r2SCAN predicts that Mg$_3$PtAl$_3$Sn$_2$ (space group P-62m, no. 189) has a NN Pt–Al separation of 2.60 Å, a NN Mg–Pt separation of 2.67 Å and a NN Al–Sn separation of 2.83 Å.
r2SCAN gives Bi$_2$ZnZrO$_6$ (space group R3, no. 146) an absolute value of the nuclear quadrupole coupling constant of zirconium of 29.7 MHz and a max. NQR freq. (Zr) of 8.91 MHz.